Q: What does rev-vdW-DF2 give for Sb-site Sn in LiS2Sb in C2/c (12.5% Sn-doped, +0.5% (100) epitaxial strain ({112} in tetragonal indexing))?
A: The theoretical E_LUMO − E_HOMO is 0.000 eV.

Q: What does PBE give for Mg2O8Zr3 in P63mc?
A: The compression modulus is 120 GPa.

Q: What does r²SCAN+D3(BJ)-ATM give for the hexagonal B2Re (10-10) surface (10.1 Å slab)?
A: The work function φ is 4.70 eV.

Q: What does PBEsol give for the neutral Ga self-interstitial in AlGa2P3 in P3m1 (36-atom simulation cell, with respect to the elemental phases)?
A: The formation energy is 2.56 eV.